First-principles data

Q: What does r2SCAN-L give for BaLa<sub>2</sub>ZnO<sub>5</sub> in I4/mcm (element: Ba)?
A: The change of ¹³⁷Ba's mean shielding with volume is 11.2 ppm per % and the largest span of ¹³⁷Ba's shielding is 61 ppm.